DFT results

Calculations on In$_{2}$ZnLi$_{2}$ (P4/m) with r2SCAN yield a theoretical band gap of 0.00 eV.
With r2SCAN, we obtain for bismuth phosphide (P6$_{3}$mc) a net moment of 0.00 μB per atom.
With r²SCAN, for the best-conducting or the mean polarisation, we obtain for Pb$_{5}$Tl$_{2}$Zr$_{2}$C (P$\bar{3}$m1) an energy of the lowest plasmon for the best-conducting or the mean polarisation of 12.99 eV.
With r²SCAN, for the best-conducting or the mean polarisation, we obtain for GeSb (Fm-3m) an energy of the lowest plasmon for the best-conducting or the mean polarisation of 5.34 eV.
With r2SCAN, we obtain for BeCo$_{3}$HfB (P$\bar{6}$m2) an energy of formation of -0.35 eV per atom.
With r2SCAN, we obtain for TlCa2AsTe4 (Cm) an energy of formation of -1.01 eV per atom.
With PBEsol, we obtain for CuSeS (P2$_{1}$3) (wavelength: 633, thickness: 200) a chroma C* of 8, a share of sunlight that a flat surface absorbs of 54 %, a transmittance of daylight through a film 200 nm thick of 0.0 %, a width of the hyperbolic range of photon energy of 0.00 eV and a contrast of the reflectance between polarisations at 633 nm of 0 points.
With r2SCAN, we obtain for PaYRa$_{2}$O$_{6}$ (Fm$\bar{3}$m) an energy of formation of -3.58 eV per atom.
With DD-r²SCANH with spin-orbit coupling, we obtain for LaCeTaO6 (P321) a theoretical band gap of 4.23 eV.
With HSE06+D3, we obtain for Ba4SbTe2F7 (P3m1) a volume of 23.4 Å³ per atom.
With r2SCAN, we obtain for ScB$_{2}$C$_{2}$ (Pbcn) a net moment of 0.00 μB per atom.
With r²SCAN+rVV10, we obtain for Zr$_{6}$P$_{2}$O (C2/m) an energy of formation of -1.47 eV per atom.
With HSE06, we obtain for K6PdTe2 (P-62m) a theoretical band gap of 1.68 eV.
With r²SCAN, of the electrons alone, at long wavelengths, we obtain for TaTiLaO$_{6}$ (P2$_{1}$2$_{1}$2$_{1}$) a refractive index of 2.272 and a birefringence of 0.134.
With r2SCAN, we obtain for BaCaTi2O6 (Pmc21) a theoretical least direct gap of 2.76 eV.
With r²SCAN+rVV10, we obtain for BaPtBi (P63/mmc) (remark: the magnetic order is undecided) a net moment of 0.09 μB per atom.
Calculations on BiBaLiTe (I4/mmm) with r²SCAN+rVV10 yield a density of 6.30 g/cm³, an energy above competing phases of -11 meV/atom, a cohesive energy of 3.52 eV/atom and a states at Fermi level of 0.13 per eV per atom.
With r²SCAN+rVV10, we obtain for AgInSiTe4 (I-4) an energy of formation of -0.24 eV per atom.
Calculations on IrZrGe (P$\bar{6}$2m) with PBEsol, harmonic yield a lowest optical phonon at Γ (negative if imaginary) by PBEsol of 101 cm⁻¹, a highest phonon at Γ without the LO shift by PBEsol of 242 cm⁻¹, a lowest phonon among the waves that double the cell (negative if imaginary) by PBEsol of -84 cm⁻¹, a most imaginary phonon (negative, or 0 if there is none) by PBEsol of -84 cm⁻¹ and a top of the phonon spectrum by PBEsol of 251 cm⁻¹.
With r²SCAN+rVV10, we obtain for InCuSi$_{2}$As$_{4}$ (I$\bar{4}$) (remark: without LO-TO splitting) a top optical phonon of 403 cm⁻¹.
Calculations on Pd$_{7}$Mo$_{5}$Mg$_{8}$ (P4/mmm) with PBEsol yield a net moment of 0.00 μB per atom.
Calculations on ULi$_{2}$Cl$_{6}$ (P$\bar{3}$1m) with r2SCAN (remark: the magnetic order is undecided) yield a net moment of 0.22 μB per atom.
With PBE, we obtain for AlGaLi (Cmcm) a volume of 16.3 Å³ per atom.
Calculations on Pd2SnPo (P-6m2) with PBE yield a net moment of 0.00 μB per atom.
With HSE06 with spin-orbit coupling, we obtain for Ga$_{2}$AgSbTe$_{2}$ (Cmc2$_{1}$) a Rashba coefficient of the conduction edge in HSE06 of 0.12 eV Å, a share of the conduction edge's spins on one axis in HSE06 of 99 %, an overall share of the conduction edge's spins on one axis in HSE06 of 99 %, a valley splitting of the valence edge in HSE06 of 0.000 meV and an excess of the least direct gap over the band gap with spin-orbit coupling in HSE06 of 0.00 eV.
Calculations on ScCaO$_{2}$ (I4$_{1}$/amd) with r2SCAN yield a least plasma energy over polarisations of 4.45 eV, a share of sunlight that a flat surface absorbs of 28 %, a plasmonic quality −ε1/ε2 at 633 nm of 4.39, a reflectance at 633 nm of 85 %, a transmittance of daylight through a film 10 nm thick of 90 % and a contrast of the reflectance between polarisations at 633 nm of 9 points.
With r2SCAN, we obtain for ScBe2H (P-6m2) a volume of 10.4 Å³ per atom.
With r²SCAN+rVV10, we obtain for Cs2SiAsP (C2/m) an energy of formation of -0.63 eV per atom.
Calculations on GaFeAg$_{2}$Te$_{4}$ (P$\bar{4}$m2) with r²SCAN+rVV10 yield a largest atomic moment of 3.42 μB, a magnetisation of 0.00 T and a lead of parallel spins over the best other order of -314.5 meV per magnetic atom.
Calculations on TiLiON (Pmmn) with r2SCAN yield an energy of formation of -2.25 eV per atom.
Calculations on ThCr2Si2-type Ir$_{2}$LuSi$_{2}$ (I4/mmm) with r2SCAN yield a density of 12.78 g/cm³, an energy above competing phases of -76 meV/atom, a cohesive energy of 6.71 eV/atom and a states at Fermi level of 0.33 per eV per atom.
Calculations on SrMgSi (P63/mmc) with LDA yield a volume of 24.5 Å³ per atom.